DFT results

Formula, Symmetry, Case, Functional, Remark, Resonant frequency of phonon–defect scattering [THz]
zinc-blende GaP, F-43m, "Y on Ga's site, neutral", r2SCAN + T-matrix, not checked against measurements, 1.8